Rh2 Sn1 Y1 in I4/mmm, #139
functional: PBEsol
volume: 17.6 Å^3/atom

Ge3 Ni1 Pt2 Ti2 Zr1 in Cm, #8
functional: PBEsol
volume: 17.1 Å^3/atom